DFT results

At the MS-PBEl level, Se at the Te position in rhombohedral Sc2AsTe in R-3m (on 1 of 7 sublattice sites) shows a near-Fermi-level density of states (DOS, window half-width ≈ 0.4 eV) of 0.425 states/eV per atom.